Calculated properties

Formula, Symmetry, Case, Theory, Remark, Result
amorphous In-Zn-O with In:Zn = 1:3, -, "Zn atom (bonded to 4 O; 2.87 Å from the defect) at interstitial H (charge +1; as a hydroxyl; nearest metals Zn at 2.2 Å, Zn at 2.5 Å, In at 2.7 Å, In at 2.8 Å and Zn at 2.8 Å)", r2SCAN meta-GGA, such values missed their lab check; a learned potential made the glass, quadrupole coupling C_Q of ⁶⁷Zn -18.1 MHz; field-gradient asymmetry η 0.66
gas-phase protolysis SiH(N(CH3)2)3 + HCOOH → SiH(N(CH3)2)2(OCHO) + HN(CH3)2, -, -, ωB97M-V//ωB97X-D3(BJ), -, reaction enthalpy at 298 K -40.7 kJ/mol; Gibbs energy of reaction at 100 °C and 1 bar -44.6 kJ/mol; Gibbs energy of reaction at 200 °C and 1 bar -45.8 kJ/mol; Gibbs energy of reaction at 300 °C and 1 bar -46.9 kJ/mol; Gibbs energy of reaction at 400 °C and 1 bar -48.1 kJ/mol
short-circuited TiN(111)/Al0.67Sc0.33N(0001)/TiN(111) capacitor with a wurtzite film and Ti-terminated electrodes, -, "8 cation planes thick, ordered alloy with zigzag chains of the rarer cation, rock-salt TiN strained to fit the film, abrupt single-domain model, with Mo in place of the metal of the electrode's first plane at its top interface, polarized toward the top interface, at the interface that the polarization points away from", r2SCAN+rVV10, not checked against measurements; the electrode is strained by up to 5.6%, areal density of contacts from the film's Sc to the electrode's Ti 14.5 per nm²; shortest length of contacts from the film's Sc to the electrode's Ti 2.69 Å; mean length of contacts from the film's Sc to the electrode's Ti 3.18 Å
"freestanding HfO2 membrane with (100) faces and 6 cation layers, derived from the antipolar orthorhombic Pbca polymorph", -, "indexed on a 10.0 × 5.2 × 5.0 Å cell, with 2 H2O taken up on each face per 26 Å² cell", r2SCAN+rVV10, not checked against measurements; the bare film is only metastable; sensitive to the arrangement of H, "change in ionisation energy from the bare film (from the bulk band edge, mean of both faces) -0.60 eV"
"GaMe3 adsorbed on GaN(0001), with H on three in four of the top Ga atoms", -, "coverage 0.95 per nm², intact", r2SCAN+rVV10, "the slab has an unscreened polarization field; at best metastable, as a reacted form is lower in r2SCAN+rVV10; a bond of the surface opens", shortest bond from adsorbate C to surface Ga 2.31 Å; shortest bond from adsorbate Ga to surface H 1.73 Å; largest change in Ga-C bond length on adsorption 0.091 Å; largest change in C-H bond length on adsorption 0.014 Å
otherwise clean silicon (001) surface with (2×1) terraces separated by rebonded SB steps, -, "reaction SiCl3* → SiCl2* + Cl* (decomposition of an adsorbed fragment; the group's Cl moves to a surface Si atom that is two bonds from its site, and its Si atom bonds to a surface Si atom that is bonded to its site) at two neighbouring rebonded atoms at a step's foot (Si-SiCl3 and Si-Cl), 4.73 nm² cell", HSE06-D3(BJ)//r2SCAN+rVV10, "r2SCAN+rVV10 missed its lab check on barriers; a bare dimer is flat rather than buckled in some state; its electronic state is in doubt; the steps were kept buckled, though a level form with spins is lower in some methods", activation barrier 0.83 eV; reverse barrier 1.43 eV
tetragonal BaTiO3, P4mm, interstitial Pd, DD-RSH-CAM, the perfect host is probably unstable at 0 K, "distance from the Pd atom to its nearest neighbour, O (charge +4) 1.93 Å; distance from the Pd atom to its nearest neighbour, O (charge +2) 1.99 Å; distance from the Pd atom to its nearest neighbour, O (charge +1) 2.13 Å; distance from the Pd atom to its nearest neighbour, O (charge 0) 2.00 Å"
amorphous 1:1:2 indium-gallium-zinc oxide, -, "O atom (neighbours Zn at 1.95 Å (which has 4 O), Zn at 1.99 Å (5 O), Zn at 2.06 Å (5 O), In at 2.16 Å (6 O)), defect-free, quenched sample 6, 1 eV broadening, energy scale calibrated to ZnO's measured peak", r2SCAN with a full core hole, not checked against measurements; a learned potential made the glass, peak cross-section of the O K-edge absorption (1st of 4 peaks) 1.14 Mb; peak cross-section of the O K-edge absorption (2nd of 4 peaks) 0.62 Mb; peak cross-section of the O K-edge absorption (3rd of 4 peaks) 0.71 Mb; peak cross-section of the O K-edge absorption (4th of 4 peaks) 0.75 Mb
"CF2 adsorbed on hydroxylated m-ZrO2(001), 7.5 bridging OH nm⁻²", -, "coverage 0.93 per nm², intact", rev-vdW-DF2//r2SCAN+rVV10, "not checked against measurements; at best metastable, as a reacted form is lower in r2SCAN+rVV10", adsorption energy (negative if bound) -1.33 eV
α-quartz SiO2(10-10) with a vicinal silanol density of 7.6 nm⁻², -, "etch step (*O)2SiF2 + HF(g) → (*O)SiF3 + *OH (HF breaking the Si-O back bond, with a neighbouring group of the surface as the proton's relay; once the site has reacted with 1 HF), 1.31 nm² cell", HSE06-D3(BJ)//r2SCAN+rVV10 with a CCSD(T) cluster correction, r2SCAN+rVV10 missed its lab check on barriers, activation barrier (from the adsorbed state) 1.46 eV; transition-state energy (relative to the separated reactants) 0.77 eV; reverse barrier 1.14 eV
CH3I adsorbed on Si-terminated ZrSi2(021) (axes c < a < b), -, -, detailed balance with unit sticking on rev-vdW-DF2, this method missed its lab check on binding energies, log10 of the desorption rate constant in s⁻¹ (200 °C) 8.0; log10 of the desorption rate constant in s⁻¹ (300 °C) 9.2; log10 of the desorption rate constant in s⁻¹ (400 °C) 10.0
6-atom Re cluster on a single sheet of h-BN, -, lowest flat-lying form, r2SCAN+rVV10, the flat form isn't level, shortest Re-Re distance within the cluster 2.21 Å; shortest distance to a surface N atom 2.17 Å; net Bader charge on the cluster 0.56 e; net Hirshfeld spin moment on the cluster 1.8 μB; adhesion energy against the free cluster frozen in this shape (positive if bound) 1.86 eV